Simulation summary

r2SCAN meta-GGA predicts that a neutral Ge vacancy (site 2 of 7) in SnGe11 in Pmm2 (24-atom cell) has a DOS within ~0.4 eV of EF of 0.173 states/eV per atom.
r2SCAN+rVV10 gives a neutral Zn interstitial in Sr2AgZn4Ga3 in P-4m2 (30-atom cell) a DOS within ~0.4 eV of EF of 0.384 states/eV per atom.
r2SCAN-L predicts that Nb substituting for Al in A15 Mo3Al in Pm-3n (1 in 8) has a DOS within ~0.4 eV of EF of 0.515 states/eV per atom.
DFT (PBEsol) predicts that Sn12GaGe17C6 in Cm has a DOS within ~0.4 eV of EF of 0.107 states/eV per atom.
DFT (PBEsol) gives Ca9In4N in #2 a DOS within ~0.4 eV of EF of 0.688 states/eV per atom.
r2SCAN+rVV10 gives the point defect Ge_Si in MnP-type palladium monosilicide in #62 (1 in 16) a DOS within ~0.4 eV of EF of 0.262 states/eV per atom.
DFT (PBEsol) predicts that the point defect Ag_Ti^0 (next to 6 Ag and 8 Ti) in Ti3Ag4 in #139 (35-atom cell) has a DOS within ~0.4 eV of EF of 0.760 states/eV per atom, a near-EF spin polarization of 7.49 %, a total magnetic moment per cell of 3.202 μ_B and a largest atomic spin magnetic moment of 0.541 μ_B.
GAM predicts that the point defect Si_Ga (site 2 of 3) in Ca2PtPd3Ga4 in #21 (1 in 12) has a DOS within ~0.4 eV of EF of 0.472 states/eV per atom.
r2SCAN+D3(BJ) predicts that a neutral Ge vacancy (site 3 of 3) in Ca2Cu3ZnGe4 in P-4m2 (30-atom cell) has a DOS within ~0.4 eV of EF of 0.363 states/eV per atom.
optB88-vdW predicts that the point defect N_i^0 in MgRh4Ge6 in #121 (33-atom cell) has a DOS within ~0.4 eV of EF of 0.238 states/eV per atom.
DFT (PBEsol) gives the point defect Ag_Sb^0 in Ba3AgSb2O9 in #164 (45-atom cell) (remark: doubtful: a missing or small moment may come from starting with too little spin, or none) a DOS within ~0.4 eV of EF of 0.218 states/eV per atom.
r2SCAN+SOC predicts that Y2Zn4GaAl3 in P-4m2 has a DOS within ~0.4 eV of EF of 0.259 states/eV per atom.
HSE06+D3(BJ) gives the point defect Cl_S (site 4 of 5) in Hf2TaS5Te in #156 (1 in 20) a DOS within ~0.4 eV of EF of 0.320 states/eV per atom.
r2SCAN+SOC gives the point defect V_Ge^0 in Si4C3Ge in #31 (32-atom cell) a DOS within ~0.4 eV of EF of 0.106 states/eV per atom.
rVV10 predicts that ordered PtS0.75Se1.25 in #6 has a DOS within ~0.4 eV of EF of 0.230 states/eV per atom.
HSE06 hybrid DFT gives a neutral Sn-on-Mg antisite (8-fold site) in Mg6CoSn2 in P-62m (27-atom cell) a DOS within ~0.4 eV of EF of 0.299 states/eV per atom, a near-EF spin polarization of -0.19 %, a total magnetic moment per cell of 2.62 μ_B and a largest atomic spin magnetic moment of 1.441 μ_B.
HSE12s predicts that scandium monoselenide in #194 has a DOS within ~0.4 eV of EF of 0.376 states/eV per atom.
HSE12s gives MgRh2Pt in P4/mmm a DOS within ~0.4 eV of EF of 0.471 states/eV per atom.
HSE12s predicts that Ba6Cu3Al2Ga19 in C2 (middle pair) has a DOS within ~0.4 eV of EF of 0.300 states/eV per atom.
SOGGA gives the point defect Rh_Co (site 1 of 3) in TiRu2IrCo4 in #12 (1 in 16) a DOS within ~0.4 eV of EF of 1.273 states/eV per atom.
r2SCAN meta-GGA predicts that the point defect Al_Mo^0 (site 1 of 3) in Mo4AgCuAl10 in #47 (32-atom cell) has a DOS within ~0.4 eV of EF of 0.261 states/eV per atom.
HISS gives the point defect V_Cu^0 in Ti5MoCu2 in #139 (32-atom cell) a DOS within ~0.4 eV of EF of 0.876 states/eV per atom.
DFT (PBEsol) gives a neutral Ir-on-W antisite in NbWIr2 in Pmmm (32-atom cell) a DOS within ~0.4 eV of EF of 0.678 states/eV per atom.
r2SCAN meta-GGA predicts that vanadium at the molybdenum position (next to 1 Mo, 3 Ta and 4 W) in Ta2W3Mo4 in #164 (1 in 16) has a DOS within ~0.4 eV of EF of 0.403 states/eV per atom.